At the LDA level, BaCdCu4O6 (Pmm2) shows a DOS within ~0.4 eV of EF of 0.307 states/eV per atom.
At the HSE06 level, hexagonal YFe2C6 (P6/mmm) (constrained to the YFe2O6 lattice) shows a highest spin magnetic moment among all atomic sites of 3.484 Bohr magnetons.
According to r²SCAN, rhombohedral Sc2YSe (R3m) has a crystal density of 4.181 g cm⁻³, a ⟨dNN⟩ of 2.884 angstrom, an a of 3.663 angstrom, a c-axis length of 26.43 angstrom and an average of the 6 shortest interatomic distances from the Y site of 3.455 angstrom.
According to r²SCAN+rVV10, monoclinic SnGeAs4Te8 (C2/m) has a computed Eg (direct) of 0.255 eV.
At the PBEsol level, monoclinic Hf5MoC4N2 (C2/m) shows a ΔHf of -1.22 eV/atom.
At the HSE06+BSE level, spinel ZnGa2O4 (Fd-3m) shows an index of refraction n at a wavelength of 589 nm accounting for electron-hole attraction of 1.996. In experiments on it, the refractive index is 2.074 (spinel, single crystal, at 300 nm, ellipsometry).
According to rVV10, Hf4Se5S3 (Pm) (Pm order with 54% unlike pairs) has a computed Eg (direct) of 0.536 eV.
At the PET-MAD-S 1.6+D3(BJ) (machine-learned potential) level, trigonal YHBrI (P-3m1) shows a Voigt–Reuss–Hill shear modulus of 18.69 GPa, a Hill Young's modulus EH of 46.14 GPa, a single-crystal elastic constant C11 of 99.75 GPa, a single-crystal elastic constant C12 of 24.51 GPa, a single-crystal elastic constant C13 of 5.39 GPa and a single-crystal elastic constant C33 of 33.54 GPa.